DFT results

Crystal	Space group	Theory	G [GPa]	Young's modulus [GPa]	experiment
Te5Ti	Cmcm, no. 63	r²SCAN+rVV10	11	30	-
Li3Mn3Sn2	Pn-3m, no. 224	r²SCAN	29	74	-
Ag7Cd3Ga9Te20	R3	r²SCAN+rVV10	14	37	-
Al2WN3	I4/mmm	r²SCAN	104	279	-
GaGeNaSe4	I-4, no. 82	r²SCAN+rVV10	12	31	-
AlCuF5	C2/c, no. 15	r²SCAN+U+rVV10	46	113	-
FeF3	Pm-3m	r²SCAN+U	52	136	-
rhombohedral BaO3Ti	-	r²SCAN+rVV10	55	143	BaO3Ti (P4mm): shear modulus = 38 GPa (ceramic, 298 K, about 99% dense, ultrasonic), Young's modulus = 110 GPa